Calculated properties

C17H12F3NO2 (space group P-1)
functional: r2SCAN+rVV10
V/N: 9.6 Å^3/atom

monoclinic C10H11ClO4S (space group P21)
functional: r2SCAN+rVV10
EFG tensor eigenvalue Vzz for S: 7.99 ×10²¹ V/m²
EFG asymmetry parameter η at the S site: 0.13
magnitude of e²qQ/h at the S site: 13.4 MHz
position of the highest-frequency peak in the sulfur NQR spectrum: 6.72 MHz
EFG tensor eigenvalue Vzz for Cl: 36.3 ×10²¹ V/m²
EFG asymmetry parameter η at the Cl site: 0.00